DFT results

When a Pbcn Hf$_{0.5}$Zr$_{0.5}$O$_2$ (011) slab in vacuum (8 cation layers) (hkl relative to a 4.9 Å × 5.7 Å × 5.2 Å cell, alternating Hf and Zr cation planes, unpassivated) is calculated with r2SCAN+rVV10 (remark: not checked against measurements), the ⟨M–O⟩ bond length of 2-coordinated O at the higher-vacuum-level termination is 1.98 Å, the ⟨q$_{Bader}$⟩ of O bound to 2 cations at the higher-E$_{vac}$ surface is -1.25 e, the ⟨M–O⟩ bond length of 3-coordinated O at the higher-vacuum-level termination is 2.07 Å and the ⟨q$_{Bader}$⟩ of O bound to 3 cations at the higher-E$_{vac}$ surface is -1.32 e.
We ran r2SCAN+rVV10 on a free-standing HfO$_2$ slab (parent phase: antipolar orthorhombic Pbca, orientation: (011), cation layers: 5) (orientation given in the axes of a 10.0 × 5.2 × 5.0 Å cell, both faces clean) (remark: not checked against measurements; it may have no barrier to the lower form; only metastable) and found that its average bond length of 2-fold coordinated surface O is 2.03 Å, its mean net Bader charge of surface O coordinated to 2 metal atoms is -1.31 e, its average bond length of 3-fold coordinated surface O is 2.14 Å and its mean net Bader charge of surface O coordinated to 3 metal atoms is -1.31 e.
When an unsupported 7-cation-layer ZrO$_2$ (011) slab cleaved from the monoclinic P21/c phase (unpassivated) is calculated with r2SCAN+rVV10 (remark: not checked against measurements), the ⟨d$_M$–O⟩ for μ_2-O at the lower-E$_{vac}$ surface is 1.98 Å, the avg. O Bader charge (bound to 2 cations, lower-E$_{vac}$ face) is -1.21 e, the ⟨d$_M$–O⟩ for μ_3-O at the lower-E$_{vac}$ surface is 2.14 Å and the avg. O Bader charge (bound to 3 cations, lower-E$_{vac}$ face) is -1.33 e.